{"compound": "Pt3Pd2Cu", "space_group": "P-3m1", "method": "DFT-LDA", "electronic DOS in a window of about ±0.2 eV centered on the Fermi energy [states/eV per atom]": 1.469}
{"compound": "intermetallic Mn3Al5", "space_group": "No. 65", "system": "(001) plane strained biaxially by +1.5%", "method": "PET-OMat-S (machine-learned potential)", "V/N [Å^3/atom]": 14.0}